{"compound": "ZrPo2Te3", "space_group": "Cmcm", "method": "r2SCAN with spin-orbit coupling", "energy gap at the r²SCAN level with spin–orbit interaction [eV]": 0.09}
{"compound": "Hf6O2N", "space_group": "P-31m", "method": "r2SCAN", "E_form [eV atom⁻¹]": -1.70}
{"compound": "Na3Se4", "space_group": "P1", "method": "r2SCAN+rVV10", "E_form [eV atom⁻¹]": -0.83}
{"compound": "BaY2S4", "space_group": "Pnma", "method": "HSEsol", "calculated band gap Eg [eV]": 2.50}
{"compound": "Ti2CN", "space_group": "R-3m", "method": "Meep, on r2SCAN", "wire-grid ER (193 nm) [dB]": 24.9, "wire grid polariser transmission at 193 nm [%]": 30}
{"compound": "AgScP2S6", "space_group": "P-31c", "method": "MPB, on r2SCAN with the gap of HSE06", "lower wavelength bound of a waveguide's anomalous-dispersion regime [nm]": 701}
{"compound": "Mg2Ni9Ge8", "space_group": "P-31m", "method": "r2SCAN", "magnetization M [μB/atom]": 0.00}
{"compound": "CuNbMoTe4", "space_group": "Pbcm", "system": "temperature: 600, bands: hse06, carriers: holes, doping: 19", "method": "strained cells' stresses (r2SCAN)", "longitudinal modulus used as AMSET input [GPa]": 111}